Calculated properties

| Crystal | Symmetry | Method | net magnetization [μ_B/atom] |
|---|---|---|---|
| CaTi2O5 | Pmmn | hybrid DFT (HSE06) | 0.0 |